{"formula": "Ca4TiN4", "sg": "P-1", "xc": "DFT-PBE", "theoretical VBM–CBM gap [eV]": 1.53}